Calculated properties

| Formula | Space group | Functional | Theoretical smallest direct gap [eV] |
|---|---|---|---|
| YScN2 | P4/mmm | hybrid DFT (HSE06) | 1.016 |